Calculated properties

Q: What does DFT-LDA give for InCu$_{2}$Ba in R-3m?
A: The density of states within about 0.2 eV of the Fermi energy is 0.565 states/eV per atom and the average electron speed at the Fermi level is 5.353 10⁵ m/s.